Calculated properties

In-Zn-O in the amorphous phase (In:Zn at. ratio 5:1), Zn atom (bonded to 4 O; 3.44 Å from the defect) at interstitial H (charge +1; as a hydroxyl; nearest metals Zn at 2.5 Å, In at 2.6 Å, In at 2.6 Å, In at 3.0 Å and Zn at 3.2 Å) by HSE06 on r2SCAN geometries (remark: such values missed their lab check; a learned potential made the glass) -> ⁶⁷Zn quadrupole coupling constant (C_Q) 23.2 MHz
p(2×2)-O/Ir(111) (0.25 ML, fcc hollow), Cl atom (in Cl3MoO; bonded to Mo, and to Ir of the surface) of reacted MoOCl4 (split into Cl3MoO (on Ir and O) and Cl (on Ir)), areal coverage of 0.98 per square nanometer by r2SCAN ΔSCF on r2SCAN+rVV10 geometries (remark: not checked against measurements; other products may be lower) -> Cl 2p3/2 BE shift (after adding the work function of the surface without adsorbates, reference: Cl attached to Mo in MoOCl4 vapor) -2.02 eV, Cl 2p3/2 BE shift, initial-state part (adsorbate-free surface WF added, reference: Cl bonded to Mo in gas-phase MoOCl4) 0.30 eV, electronic relaxation part of the work-function-corrected chlorine 2p3/2 XPS shift vs. Cl attached to Mo in MoOCl4 vapour (Φ of the adsorbate-free surface added) -2.32 eV
adsorbate-free Pd (111) facet, C atom (bonded to O and 2 C, and to Pd of the surface; C-O 1.35 Å, C-C 1.43 to 1.52 Å, C-surface Pd 2.16 Å) of intact adsorbed hexafluoroacetylacetone (enol), areal coverage of 0.95 per square nanometer by r2SCAN+rVV10 -> vertical distance above the highest heavy atom of the adsorbate-free surface 2.3 Å
aqueous conversion of [Ce(C3H6NO2)(H2O)7]²⁺ (capped square antiprismatic, doublet, ligand bound by 1 amine N and 1 carboxyl O) to [Ce(C3H6NO2)(H2O)8]²⁺ (tricapped trigonal prismatic, doublet, ligand bound by 1 carboxyl O), balanced by liquid water; ligand, in any protonation state: L-alaninate by LC-ωPBE-D3(BJ)/SMD//B3LYP-D4 with no outer waters (remark: not checked against measurements) -> change in standard Gibbs free energy at 25 °C 25.8 kJ mol⁻¹
polar orthorhombic Hf0.5Zr0.5O2 (S.G. 29, Pca21), 1.56% O site vacancies, uncompensated, in-plane lattice fixed to the polar phase's (111) plane at +2% biaxial strain, most stable orientation of this phase, one Hf16Zr16O63 special quasirandom structure by HSE06 on r2SCAN+rVV10 geometries (remark: not checked against measurements) -> total energy relative to the ferroelectric orthorhombic (Pca2_1) film 0.0 meV per formula unit
W (Pm-3n), vacancy-mediated gold diffusion, W-site substitutional–vacancy pair, vacancy also on the W site by optB86b-vdW on r2SCAN geometries (remark: not checked against measurements) -> barrier to long-range 3D migration 3.27 eV, highest saddle-point energy for solute jumps, relative to the most stable solute–vacancy pair 2.13 eV, solute–vacancy binding energy (positive = attractive) 0.48 eV
Ga-Zn-O in the amorphous phase (Ga:Zn at. ratio 1:5), O atom (bonded to 1 Ga and 3 Zn at 1.88 to 2.34 Å), quenched structure 4, no defects by LAK on r2SCAN geometries (remark: such values missed their lab check; a learned potential made the glass; the sign means little, as η is near 1) -> ¹⁷O quadrupolar coupling constant C_Q 3.10 MHz
wurtzite-structure ZnO with 4.17% cation-site occupancy by hafnium and 4.17% charge-compensating metal-site vacancies, zero stress, single Zn44Hf2O48 SQS, homogeneous polarization switching via the nonpolar h-BN-like phase by HSE06 on r2SCAN+rVV10 geometries (remark: not checked against measurements) -> barrier height for polarization switching 87.3 meV per formula unit
amorphous In-Ga-Zn oxide (In:Ga:Zn = 2:1:1), O atom (neighbours In at 2.00 Å (which has 5 O), In at 2.05 Å (5 O), In at 2.11 Å (6 O)), defect-free, quenched sample 5, 1 eV broadening, energy scale calibrated to ZnO's measured peak by LAK with a full core hole on r2SCAN geometries (remark: not checked against measurements; a learned potential made the glass) -> absolute height of the 1st of 2 peaks in the oxygen K-edge absorption spectrum 0.93 Mb, σ_peak (O K-edge, 2nd of 2 peaks) 0.84 Mb
Ta-site Rh in amorphous Ta50N32O18, arithmetic mean over sites by PBEsol on r2SCAN geometries (remark: not checked against measurements; a learned potential made the glass; only 2 sites gave a value; sites were chosen for an easy hop of the host's atom) -> attractive interaction energy with a neighbouring Ta vacancy (negative if repulsive) -0.63 eV
aqueous reaction of HF with Si(NH2)2(OH)–NHSiH3 (a molecular model of silicon nitride) to cleave the Si–N linkage, with 1 more explicit water and 1 M etchant, adduct-forming associative path by LC-ωPBE-D3(BJ)/SMD//B3LYP-D4 (remark: this method missed its lab check; the change with temperature is unreliable; probably overstates the barrier, as another protonated group would leave first; ωB97M-V's Si-N barriers are far below those from measured etch rates) -> log10(k_Eyring/s⁻¹) per bond at 80 °C with 1 mol/L etchant 1.7
a-HfO2-coated MoS2 monolayer, O atom (bonded to 3 Hf at 2.02 to 2.25 Å; 1.9 Å from the defect's centre; 4.9 Å into the amorphous HfO2 from the interface) at an O vacancy (charge +2; 5.1 Å into the amorphous HfO2 from the interface) in a stack by HSE06 ΔSCF on HSE06+D3(BJ) geometries (remark: atoms' shifts narrowly missed their lab check; one small model of the interface; includes a wider rearrangement of the stack) -> O 1s chemical shift from the average binding energy in the bulk-like region of the amorphous HfO2 in the absence of the defect 0.96 eV
h-BN (P6_3/mmc), aluminum substitutional on boron, total spin moment of 0 μB in the 0 charge state and 1 μB in the -1 charge state by r²SCAN (remark: one charge is never the lowest (negative U); one vibration describes it poorly; from an extrapolated curve; such barriers missed their lab check, and real ones can be far lower) -> classical electron capture barrier at charge 0 from the configuration coordinate diagram 0.34 eV, Marcus activation energy for electron capture by the defect in charge state 0 0.31 eV, hole capture barrier from Marcus theory (initial charge state -1) 1.29 eV
amorphous SiO2 between TaN(001) electrodes with 4.0 more O per nm², N atom (bonded to 6 Ta at 2.19 to 2.32 Å; 3.2 Å from the defect's centre; 2.2 Å into the electrode from the electrode's outer plane) at an N vacancy (4.4 Å into the electrode from the electrode's outer plane) in a stack by LAK ΔSCF on r2SCAN geometries (remark: atoms' shifts narrowly missed their lab check; one small model of the interface) -> Fermi-level-referenced N 1s binding energy (calibrated with one measured line) 397.87 eV, N 1s XPS chemical shift from the mean line of the electrode interior in the defect-free stack -0.12 eV
reaction TaCp(NH)* → TaCpN* + H* on N-terminated ε-TaN(10-11) by rev-vdW-DF2 (remark: the barrier may be too low, as DFT didn't follow the whole path) -> N-H bond length in the transition state (breaking bond) 1.39 Å, transition-state imaginary-mode wavenumber with immobile slab atoms, sign dropped 1220 cm^-1, q_Bader(ads) at the TS -0.39 e, ZPE(TS) − ZPE(reactant state) -0.10 eV
In-Ga-O in the amorphous phase (In:Ga at. ratio 2:1), Ga atom (with a share of the trapped electrons; neighbours O at 1.90, 1.90 and 1.91 Å; nearest metal In at 2.76 Å; 1.7 Å from the defect) at an O vacancy holding one H (charge -1; as H on metal; the missing O was bonded to 1 In and 2 Ga; nearest metals Ga at 1.7 Å, Ga at 1.9 Å, In at 1.9 Å, In at 3.2 Å and In at 3.3 Å) by HSE06 ΔSCF on r2SCAN geometries (remark: not checked against measurements; a learned potential made the glass; it may ionize in a larger cell; metals trap two of the electrons, and in HSE06 such forms are almost never as stable as charge +1; without the cell's charged background, about 0.2 eV higher per unit of positive charge) -> Ga 2p BE shift vs. mean Ga BE of the defect-free film -0.59 eV
third transition state in the aqueous cleavage of the Si-O bond of SiF3-OAl(OH)3⁻ (a cluster model of a silicate of Al) by water (helped by H3PO4), 3 further explicit waters, etchant at 1 mol/L, associative path; at this point: Si-O forms by ωB97M-V/SMD//B3LYP-D4 -> Si-O Wiberg bond order (bond to the leaving group) 0.50, IAO partial charge of the central Si 2.01 e, IAO partial charge of the leaving oxygen atom -0.87 e, Wiberg index of the developing Si···O bond 0.06
trimethylsilylated α-cristobalite SiO2(101) (2.4 OSiMe3/nm², 2.4 OH/nm²), band of the antisymmetric Si-C stretch of CH3 bonded to Si (mixed with the rock of CH3 bonded to Si; motion of the slab's own bonds; one mode per cell) at the reacting site before the step O-H* + HfCl4 → O-HfCl3* + HCl, cell area 1.6 nm² by rev-vdW-DF2 (remark: such values missed their lab check in r2SCAN+rVV10; one of several forms of this termination; less sure, as it couples to atoms that were held) -> harmonic frequency ω 776 cm^-1
(1-102)-oriented α-Al2O3 with a hydroxylated surface (4.1 terminal and 4.1 bridging OH sites/nm²), band of the bend of OH bonded to three Al (the 2nd highest in wavenumber of 4 such; one mode per cell) at the reacting site after the step O-H* + SiMe3(NMe2) → O-SiMe3* + HNMe2, cell area 1.2 nm² by GGA-PBEsol (remark: not checked against measurements; the product may have lower forms) -> out-of-plane IR intensity per cell 1.1 km/mol
rearranged form of bare β-Si3N4(0001), one impact of a neutral 50 eV Ar atom, incident at 75° from the normal, on a line that passes 0.98 Å from N at the top and 1.38 Å from Si 0.6 Å below the top, slab at 0 K by r2SCAN molecular dynamics (remark: one trajectory, not a mean) -> residual kinetic energy of the retained atoms when the run ends at 203 fs 3.87 eV, net potential energy gained by the end of the 203 fs simulation 4.31 eV, energy dissipated by the damping representing the surrounding solid by the end of the 203 fs run 4.24 eV
Ru (P6_3/mmc), atomic iodine adsorbed on the (0001) surface, stepped (01-19), unreconstructed, step type: A (close-packed, square microfacet), step sequence: alternating A/B, avg. terrace width: 10.5 Å, I line density: 1 per 8.1 Å of step, I site: fcc hollow at the step, bonded neighbors: 1 Ru (step edge) + 2 Ru (terrace) by GGA-PBEsol -> height relative to the unrelaxed step edge 2.10 Å, Δx from the unrelaxed step edge (+x towards the lower terrace) -1.42 Å, minimum I-Ru distance 2.68 Å
CuAu-I ordered In0.5Ga0.5As, diffusion of interstitial bromine, an ordered alloy, path: the lowest for long-range travel within one plane, charge -1 by HSE (remark: not checked against measurements) -> ΔP_min, lowest principal value of the transition-state elastic dipole tensor less the orientational average of the ground-state one (P > 0 for expansion) -3.1 eV, middle principal value of the elastic dipole difference between the transition state and the orientational average of the ground state, positive for expansion 0.6 eV, max. principal value of the migration dipole tensor, transition state minus orientational average of the ground state (> 0 for expansion) 12.0 eV
ZnInGaO4 (R3m), bromine substitutional on oxygen, ordered cell, site: O (nearest neighbors 1 Ga, 3 Zn), charge state: +1, defect conc.: 1e20 cm^-3, carrier scattering excluded by PBEsol (partly with r2SCAN force constants) + T-matrix and Boltzmann transport (remark: the same calculation in r2SCAN missed its lab check on dopants that give free carriers; the defect's scattering is probably a little low; the real, disordered material conducts heat much less well) -> average inverse phonon lifetime due to defects at 0.5 THz 0.014 ns⁻¹, average inverse phonon lifetime due to defects at 1 THz 0.40 ns⁻¹, average inverse phonon lifetime due to defects at 1.5 THz 6.1 ns⁻¹, average inverse phonon lifetime due to defects at 2 THz 140 ns⁻¹, average inverse phonon lifetime due to defects at 3 THz 65 ns⁻¹, average inverse phonon lifetime due to defects at 4 THz 69 ns⁻¹
bare Ni(111), ordered monolayer of the phosphonic acid C7H9O3P (R-PO(OH)2 → RPO3H* + ½ H2, R = benzyl) by optB88-vdW on rev-vdW-DF2 geometries (remark: not checked against measurements; a small difference, which magnifies errors) -> grafting energy per additional molecule between grafting densities of 3.21 and 3.85 nm⁻² (negative = favourable) -1.9 eV, grafting energy per additional molecule between grafting densities of 3.85 and 4.81 nm⁻² (negative = favourable) -1.9 eV
cubic In2O3, nitrogen substitutional on oxygen neighboring the oxygen vacancy, total magnetic moment 1 μB for q = +2 and 0 μB for q = +1, metastable configuration at q = +2 by DD-r2SCAN (remark: one charge is never the lowest (negative U); such barriers missed their lab check, and real ones can be far lower) -> classical electron capture barrier at charge +2 from the configuration coordinate diagram 0.16 eV, Marcus activation energy for electron capture by the defect in charge state +2 0.21 eV
adsorbed iron cluster of 2 atoms on single-layer WS2 by r2SCAN+rVV10 (remark: this method missed its lab check; reactions weren't searched for, so a lower one may exist) -> relative energy of the surface-bond-cleaving geometry versus the lowest-lying intact geometry -2.07 eV
the aqueous cleavage of the Ge-N bond of GeF3-NHGe(OH)3 (a cluster model of the oxidised surface of a nitride of Ge) by H3PO4, 3 further explicit waters, etchant at 1 mol/L, associative path by ωB97M-V/SMD//B3LYP-D4 (remark: this method missed its lab check; the change with temperature is unreliable) -> free energy of activation ΔG_act (80 °C, max. rise from reactants or any prior minimum) 60.9 kJ mol⁻¹, log10(k_Eyring/s⁻¹) per bond at 80 °C with 1 mol/L etchant 3.9, free energy of activation ΔG_act (160 °C, max. rise from reactants or any prior minimum) 60.5 kJ mol⁻¹, log10(k_Eyring/s⁻¹) per bond at 160 °C with 1 mol/L etchant 5.7
bare Ga2O3(010) in its β phase, ordered monolayer of the sulfonic acid C8H18O3S (R-SO3H → RSO3* + H*, R = octyl, H* on a surface anion), areal density 1.46 nm⁻², 1-molecule supercell by r2SCAN+rVV10 on rev-vdW-DF2 geometries (remark: not checked against measurements; the uncoated surface has a lower, rebuilt form) -> energy of reaction per attached molecule starting from the unfunctionalised substrate and the gas (negative if downhill) -4.62 eV
Ge(100)-(2×1):H,OH with one of each on every dimer and all OH along the same edge of the row, C atom (in C5H2F6O2; bonded to 3 F and C; one of 2 alike) of reacted hexafluoroacetylacetone (enol) (turned into C5H3F6O3 (with OH from the slab, on Ge)), areal coverage of 0.78 per square nanometer by HSE06 ΔSCF on r2SCAN+rVV10 geometries (remark: not checked against measurements; other products may be lower) -> C 1s BE shift relative to the free Hhfac molecule (C bonded to 3 F and C), 2-atom average -2.25 eV
CoSi2 (Fm-3m), O at a vacancy trap on the Co sublattice, O adjacent to 2 Si by r²SCAN (remark: rough, from a coarse k-mesh) -> relaxation volume 4.5 Å^3
O diffusion along the Σ9 (114)[1-10] symmetric tilt grain boundary in fcc Au by GGA-PBEsol (remark: the same calculation in r2SCAN missed its lab check) -> substitutional oxygen energy relative to the most stable oxygen state there 0.30 eV, excess energy of O on an interstitial site over the most favorable O configuration there 0.00 eV
monoclinic ZrO2, aluminum substitutional on zirconium neighboring a tantalum substitutional on zirconium, charge -1, spin 1/2, about C1 symmetry, nucleus: Zr with 7 O at 2.04 to 2.28 Å, 3.4 Å from the atom with the most spin by r2SCAN on HSE06 geometries (remark: hardly checked against measurements for such a metal; the isotropic part lacks core polarization; in a test radical the isotropic part was over 25% off the all-electron value) -> anisotropic component (A∥ − A_iso)/2 of the ⁹¹Zr hyperfine tensor 0.56 MHz